DFT results

r2SCAN+D3(BJ) gives ScIrSn(10-10) [#189] (6.5 Å film) an average DOS within approximately ±0.2 eV of the Fermi level of 0.624 states/eV per atom.
r2SCAN+D3(BJ)+SOC predicts that Pt5In(010) [#65] (11.9 Å film) has an average DOS within approximately ±0.2 eV of the Fermi level of 0.918 states/eV per atom.
SOGGA predicts that Nb2NiAl3(10-10) [#194] (13.3 Å film) has an average DOS within approximately ±0.2 eV of the Fermi level of 0.578 states/eV per atom.
DFT (r2SCAN) predicts that a slab model of the (11-20) surface of NbInS2 (about 8 Å thick) has an average DOS within approximately ±0.2 eV of the Fermi level of 0.387 states/eV per atom.